First-principles data

| Crystal | Symmetry | Functional | Remark | Result |
|---|---|---|---|---|
| Ce₂Rh₃Bi₅ | Cmc2₁ | DFT-r2SCAN | the magnetic order is undecided | maximum on-site magnetic moment 1.07 Bohr magnetons; μ_0M_s 0.01 T; unsigned degree of spin polarisation at EF 29 % |
| Cr₄Re | I4/m | DFT-r2SCAN | - | maximum on-site magnetic moment 1.99 Bohr magnetons; μ_0M_s 0.00 T; unsigned degree of spin polarisation at EF 0.00 %; min(E_non-FM) − EFM -157 meV per magnetic atom |